We ran r2SCAN+rVV10 on SiH3(NSi2H6) adsorbed on methylated amorphous SiO2 with 2.8 × 10¹⁴ Si-CH3/cm² and 1.4 × 10¹⁴ OH/cm² (SiOCH model) (1.45 nm² supercell) (remark: not checked against measurements; one patch of a glass that a learned potential made; the slab may have a lower form) and found that its E_ads of the molecule (negative = bound) is -0.53 eV.